DFT results

Compound  Space group  Functional  Average volume per atom [A^3/atom]
Ba2H2Se  I4/mmm, no. 139  DFT-HSE06  24.2